| crystal | case | functional | result |
|---|---|---|---|
| tetragonal (P42/nmc) ZrO2 with Ge on 6.25% of the cation sites | clamped to the polar phase's (111) plane at +1% biaxial strain, in its own lowest orientation, one quasi-random Zr30Ge2O64 cell | r2SCAN+rVV10 | effective coordination number of Ge 4.0; mean bond distance of Ge to its bonded neighbours 1.799 angstrom; effective coordination number of Zr 6.4; mean bond distance of Zr to its bonded neighbours 2.142 angstrom; effective coordination number of O 3.0; mean bond distance of O to its bonded neighbours 2.100 angstrom |
| Pca2_1 Hf$_{0.5}$Zr$_{0.5}$O$_{2}$:Ge with 6.25% Ge on the cation sublattice and 1.56% uncompensated O vacancies on the O sublattice | stress-free, Hf$_{15}$Zr$_{15}$Ge$_{2}$O$_{63}$ SQS supercell, one configuration | r2SCAN+rVV10 | effective coordination number of Ge 4.1; mean bond distance of Ge to its bonded neighbours 1.953 angstrom; effective coordination number of Hf 6.6; mean bond distance of Hf to its bonded neighbours 2.125 angstrom; effective coordination number of Zr 6.5; mean bond distance of Zr to its bonded neighbours 2.137 angstrom |
| antipolar orthorhombic (Pbca) ZrO2 with Ge on 12.5% of the cation sites, with the dopants clustered on neighbouring sites | stress-free, Zr28Ge4O64 cell | r2SCAN+rVV10 | effective coordination number of Ge 5.4; mean bond distance of Ge to its bonded neighbours 1.912 angstrom; effective coordination number of Zr 6.7; mean bond distance of Zr to its bonded neighbours 2.142 angstrom; effective coordination number of O 3.2; mean bond distance of O to its bonded neighbours 2.101 angstrom |
| Ge:ZrO$_{2}$, tetragonal P42/nmc, 3.12% cation-site substitution with 1.56% O-site vacancies that are not charge-compensated | stress-free, Zr$_{31}$GeO$_{63}$ SQS supercell, one configuration | r2SCAN+rVV10 | effective coordination number of Ge 3.1; mean bond distance of Ge to its bonded neighbours 1.938 angstrom; effective coordination number of Zr 6.6; mean bond distance of Zr to its bonded neighbours 2.148 angstrom; effective coordination number of O 3.3; mean bond distance of O to its bonded neighbours 2.145 angstrom |